First-principles data

crystal	space group	method	result
triclinic C<sub>11</sub>H<sub>14</sub>N<sub>3</sub>O<sub>5</sub>P	No. 2	r2SCAN+SOC	energy separation of the spin-split valence bands 0.00 meV; valence-band spin-splitting strength α<sub>v</sub> 0.00 eV Å; SOC-induced conduction-band spin splitting 0.00 meV; spin-splitting parameter α of the conduction band 0.00 eV Å
cubic Sr<sub>2</sub>P<sub>7</sub>I	No. 198	r2SCAN+SOC	energy separation of the spin-split valence bands 12 meV; SOC-induced conduction-band spin splitting 0.00 meV
C8H34Al2N6O16P4	P-1	r2SCAN+SOC	energy separation of the spin-split valence bands 0.00 meV; valence-band spin-splitting strength α<sub>v</sub> 0.00 eV Å; SOC-induced conduction-band spin splitting 0.00 meV; spin-splitting parameter α of the conduction band 0.00 eV Å
C8H2O4F4·2H2O	P21/c	r2SCAN+SOC	energy separation of the spin-split valence bands 0.00 meV; valence-band spin-splitting strength α<sub>v</sub> 0.00 eV Å; SOC-induced conduction-band spin splitting 0.00 meV; spin-splitting parameter α of the conduction band 0.00 eV Å
Rb2KScI6	Fm-3m	r2SCAN+SOC	energy separation of the spin-split valence bands 0.00 meV; valence-band spin-splitting strength α<sub>v</sub> 0.00 eV Å; SOC-induced conduction-band spin splitting 0.00 meV; spin-splitting parameter α of the conduction band 0.00 eV Å
monoclinic CsRbNa<sub>2</sub>Br<sub>4</sub>	No. 10	r2SCAN+SOC	energy separation of the spin-split valence bands 0.00 meV; valence-band spin-splitting strength α<sub>v</sub> 0.00 eV Å; SOC-induced conduction-band spin splitting 0.00 meV; spin-splitting parameter α of the conduction band 0.00 eV Å
orthorhombic CsRbSe<sub>3</sub>	No. 36	r2SCAN+SOC	energy separation of the spin-split valence bands 7 meV; SOC-induced conduction-band spin splitting 0.00 meV
rhombohedral Na<sub>4</sub>ZnP<sub>2</sub>	No. 166	r2SCAN+SOC	energy separation of the spin-split valence bands 0.00 meV; valence-band spin-splitting strength α<sub>v</sub> 0.00 eV Å; SOC-induced conduction-band spin splitting 0.00 meV; spin-splitting parameter α of the conduction band 0.00 eV Å
SrP2O6	P21	r2SCAN+SOC	energy separation of the spin-split valence bands 0.00 meV; SOC-induced conduction-band spin splitting 0.00 meV
monoclinic Sb<sub>2</sub>Te<sub>5</sub>	No. 12	r2SCAN+SOC	energy separation of the spin-split valence bands 0.00 meV; valence-band spin-splitting strength α<sub>v</sub> 0.00 eV Å; SOC-induced conduction-band spin splitting 0.00 meV; spin-splitting parameter α of the conduction band 0.00 eV Å
tetragonal Ba<sub>3</sub>Sr<sub>9</sub>Al<sub>4</sub>O<sub>16</sub>F<sub>4</sub>	No. 89	r2SCAN+SOC	energy separation of the spin-split valence bands 0.00 meV; SOC-induced conduction-band spin splitting 0.00 meV
monoclinic LiAsBr<sub>4</sub>	No. 15	r2SCAN+SOC	energy separation of the spin-split valence bands 0.00 meV; valence-band spin-splitting strength α<sub>v</sub> 0.00 eV Å; SOC-induced conduction-band spin splitting 0.00 meV; spin-splitting parameter α of the conduction band 0.00 eV Å
orthorhombic FrMgGaF<sub>6</sub>	No. 74	r2SCAN+SOC	energy separation of the spin-split valence bands 0.00 meV; valence-band spin-splitting strength α<sub>v</sub> 0.00 eV Å; SOC-induced conduction-band spin splitting 0.00 meV; spin-splitting parameter α of the conduction band 0.00 eV Å
monoclinic KLiZrSe<sub>3</sub>	No. 11	r2SCAN+SOC	energy separation of the spin-split valence bands 0.00 meV; valence-band spin-splitting strength α<sub>v</sub> 0.00 eV Å; SOC-induced conduction-band spin splitting 0.00 meV; spin-splitting parameter α of the conduction band 0.00 eV Å
orthorhombic CsAuSe<sub>2</sub>	No. 63	r2SCAN+SOC	energy separation of the spin-split valence bands 0.00 meV; valence-band spin-splitting strength α<sub>v</sub> 0.00 eV Å; SOC-induced conduction-band spin splitting 0.00 meV; spin-splitting parameter α of the conduction band 0.00 eV Å
orthorhombic LiLa<sub>2</sub>HO<sub>3</sub>	No. 71	r2SCAN+SOC	energy separation of the spin-split valence bands 0.00 meV; valence-band spin-splitting strength α<sub>v</sub> 0.00 eV Å; SOC-induced conduction-band spin splitting 0.00 meV; spin-splitting parameter α of the conduction band 0.00 eV Å
monoclinic Cs<sub>2</sub>Li<sub>2</sub>SrBr<sub>6</sub>	No. 12	r2SCAN+SOC	energy separation of the spin-split valence bands 0.00 meV; valence-band spin-splitting strength α<sub>v</sub> 0.00 eV Å; SOC-induced conduction-band spin splitting 0.00 meV; spin-splitting parameter α of the conduction band 0.00 eV Å
orthorhombic ordered K<sub>1.5</sub>Na<sub>0.5</sub>Te	No. 72	r2SCAN+SOC	energy separation of the spin-split valence bands 0.00 meV; valence-band spin-splitting strength α<sub>v</sub> 0.00 eV Å; SOC-induced conduction-band spin splitting 0.00 meV; spin-splitting parameter α of the conduction band 0.00 eV Å
hexagonal ordered GaSe<sub>0.75</sub>S<sub>0.25</sub>	No. 186	r2SCAN+SOC	energy separation of the spin-split valence bands 0.00 meV; SOC-induced conduction-band spin splitting 0.00 meV; spin-splitting parameter α of the conduction band 0.14 eV Å
BiOF	Pnma	r2SCAN+SOC	energy separation of the spin-split valence bands 0.00 meV; valence-band spin-splitting strength α<sub>v</sub> 0.00 eV Å; SOC-induced conduction-band spin splitting 0.00 meV; spin-splitting parameter α of the conduction band 0.00 eV Å
trigonal BaCd<sub>2</sub>F<sub>6</sub>	No. 162	r2SCAN+SOC	energy separation of the spin-split valence bands 0.00 meV; valence-band spin-splitting strength α<sub>v</sub> 0.00 eV Å; SOC-induced conduction-band spin splitting 0.00 meV; spin-splitting parameter α of the conduction band 0.00 eV Å
triclinic C<sub>11</sub>H<sub>9</sub>ClN<sub>4</sub>O<sub>4</sub>	No. 2	r2SCAN+SOC	energy separation of the spin-split valence bands 0.00 meV; valence-band spin-splitting strength α<sub>v</sub> 0.00 eV Å; SOC-induced conduction-band spin splitting 0.00 meV; spin-splitting parameter α of the conduction band 0.00 eV Å
monoclinic InGeF<sub>7</sub>	No. 4	r2SCAN+SOC	energy separation of the spin-split valence bands 0.00 meV; SOC-induced conduction-band spin splitting 0.00 meV
Na2S2O3	P21/c	r2SCAN+SOC	energy separation of the spin-split valence bands 0.00 meV; valence-band spin-splitting strength α<sub>v</sub> 0.00 eV Å; SOC-induced conduction-band spin splitting 0.00 meV; spin-splitting parameter α of the conduction band 0.00 eV Å